Calculations on β-W-type InNb3 with PBE+SOC (remark: doubtful: the average over energy may be far from the value at the Fermi level itself, and can even change the other way) yield an electronic density of states near the Fermi level (within about 0.4 eV) of 1.310 states/eV per atom.
Calculations on ordered Nb2Al0.5Ga0.5C (P-3m1, No. 164) (2/2 superlattice) with GGA-PBE yield an electronic density of states near the Fermi level (within about 0.4 eV) of 0.398 states/eV per atom.
Calculations on ordered HfSTe0.5Se0.5 (Cm, No. 8) (1/1 superlattice) with rev-vdW-DF2 yield an electronic density of states near the Fermi level (within about 0.4 eV) of 0.153 states/eV per atom.
With GGA-PBEsol, we obtain for B6Fe4NiPt (Amm2, No. 38) (1/1 superlattice) (remark: doubtful: the average over energy may be far from the value at the Fermi level itself, and can even change the other way) an electronic density of states near the Fermi level (within about 0.4 eV) of 0.577 states/eV per atom and a spin polarisation of the electronic states near the Fermi level of -27.75 %.
Calculations on Ag2CoSn (Pm, No. 6) with LDA yield an electronic density of states near the Fermi level (within about 0.4 eV) of 0.809 states/eV per atom, a spin polarisation of the electronic states near the Fermi level of -52.68 % and a maximum spin magnetic moment on a single atom of 1.253 μB.
Calculations on GaIn2Sb3 (P3m1, No. 156) with GGA-PBEsol yield an electronic density of states near the Fermi level (within about 0.4 eV) of 0.065 states/eV per atom.
Calculations on GeNiPtRu2Si3 (Pm, No. 6) (1/1 superlattice) with revPBE yield an electronic density of states near the Fermi level (within about 0.4 eV) of 0.294 states/eV per atom.
With GGA-PBEsol, we obtain for TiCoPtCu (Pmmm) an electronic density of states near the Fermi level (within about 0.4 eV) of 0.343 states/eV per atom.
Calculations on KLaO6RuTi (P4mm, No. 99) (1/1 superlattice) with PW91 yield an electronic density of states near the Fermi level (within about 0.4 eV) of 0.341 states/eV per atom.
Calculations on TiTaWVC2 (Pm) (1 + 1 superlattice) with optB88-vdW (remark: doubtful: the average over energy may be far from the value at the Fermi level itself, and can even change the other way) yield an electronic density of states near the Fermi level (within about 0.4 eV) of 0.467 states/eV per atom.
With RPBE, we obtain for TaNbAsP (Imm2) (1 + 1 superlattice) an electronic density of states near the Fermi level (within about 0.4 eV) of 0.248 states/eV per atom.
Calculations on CoNiRhRu (Pm, No. 6) (1/1 superlattice) with GGA-PBEsol yield an electronic density of states near the Fermi level (within about 0.4 eV) of 1.280 states/eV per atom, a spin polarisation of the electronic states near the Fermi level of -22.83 % and a maximum spin magnetic moment on a single atom of 1.750 μB.
With LDA, we obtain for hcp Li (P63/mmc) an electronic density of states near the Fermi level (within about 0.4 eV) of 0.475 states/eV per atom.
With GGA-PBE, we obtain for ordered CuAl0.5In0.5O2 (P3m1, No. 156) (1/1 superlattice) an electronic density of states near the Fermi level (within about 0.4 eV) of 0.506 states/eV per atom, a spin polarisation of the electronic states near the Fermi level of -12.01 % and a maximum spin magnetic moment on a single atom of 0.376 μB.
With MS2, we obtain for ordered TaGe0.25Si1.75 (Imm2, No. 44) an electronic density of states near the Fermi level (within about 0.4 eV) of 0.279 states/eV per atom.
Calculations on PdPtGe2 (P21/c) (2 + 2 superlattice) with MS2 yield an electronic density of states near the Fermi level (within about 0.4 eV) of 0.286 states/eV per atom.
With LAK, we obtain for ordered PdSi0.5Ge0.5 (Pmc21, No. 26) (3/3 superlattice) an electronic density of states near the Fermi level (within about 0.4 eV) of 0.236 states/eV per atom.
Calculations on BSi2Ta3Ti3 (P-62m, No. 189) (1/1 superlattice) with GGA-PBE (remark: doubtful) yield an electronic density of states near the Fermi level (within about 0.4 eV) of 0.673 states/eV per atom.
With LDA, we obtain for MoNi6Sn (Pmm2, No. 25) (1/1 superlattice) an electronic density of states near the Fermi level (within about 0.4 eV) of 0.806 states/eV per atom.
With GGA-PBE, we obtain for C2SiTa (P63mc, No. 186) an electronic density of states near the Fermi level (within about 0.4 eV) of 0.340 states/eV per atom.
With GGA-PBEsol, we obtain for Y2MnNiCo2 (Pmna) (2 + 2 superlattice) an electronic density of states near the Fermi level (within about 0.4 eV) of 1.108 states/eV per atom, a spin polarisation of the electronic states near the Fermi level of -5.56 % and a maximum spin magnetic moment on a single atom of 1.797 μB.
With GGA-PBEsol, we obtain for Y2PtAuZn2 (P4mm) (1 + 1 superlattice) an electronic density of states near the Fermi level (within about 0.4 eV) of 0.409 states/eV per atom.
Calculations on AgPd (P3m1, No. 156) (4/4 superlattice) with LDA (remark: doubtful) yield an electronic density of states near the Fermi level (within about 0.4 eV) of 0.888 states/eV per atom.
Calculations on CNTa2 (P-6m2, No. 187) (1/1 superlattice) with BLYP yield an electronic density of states near the Fermi level (within about 0.4 eV) of 0.522 states/eV per atom.